Calculated properties

Pt(001) on Ta2O5(111) (B-type pentoxide structure)
functional: r²SCAN+rVV10
metal–substrate distance: 1.81 Å

TiIr$_3$/ZnO(10$\bar{1}$0) metal-semiconductor junction
functional: r2SCAN
interface energy per unit area: 1.29 J/m²

rhombohedral PtCoO$_2$(0001) deposited on hexagonal BaAgSb(0001)
functional: r²SCAN+rVV10 with HSE06 band edges
remark: this method failed a lab check: a barrier's change between two metals on one substrate
φ$_{Bn}$: 0.89 eV
φ$_{Bp}$: -0.53 eV

bcc chromium(111)/orthorhombic Ag2BaSnSe4(010) interface
functional: r²SCAN+rVV10 with HSE06 band edges
remark: this method failed a lab check: a barrier's change between two metals on one substrate
φ$_{Bn}$: 0.13 eV
φ$_{Bp}$: 0.74 eV

ZrCu5 on ZnO(000-1)
functional: r2SCAN
interface energy per unit area: -1.89 J/m²

K$_x$Ag$_{1-x}$NbO$_3$ (x = 0.5)/SrZrO$_3$, coherently strained to (001)-oriented KTaO$_3$
functional: a dielectric-dependent hybrid with spin–orbit coupling
valence band offset of the first layer with respect to the second layer: 0.731 eV
calculated bandgap of the first layer: 2.712 eV
calculated bandgap of the second layer: 5.897 eV

cubic Co$_2$MnAl(110) deposited on orthorhombic PtO$_2$(100)
functional: r²SCAN+rVV10
shortest nearest-neighbor distance across the interface: 1.84 Å
potential step due to the interface dipole: -1.97 eV

cubic TaRuSb(110)/cubic Si(110) stack
functional: r²SCAN+rVV10 with HSE06 band edges
valence band offset of the film with respect to the substrate: -0.35 eV
conduction band offset of the film with respect to the substrate: -0.22 eV